{"compound": "(010) Al4MoRu surface", "space_group": "Cmmm", "system": "4.2 Å thick film", "method": "vdW-DF-cx", "remark": "doubtful: it includes the strain energy of another functional's geometry", "E_surf [J/m2]": 1.6}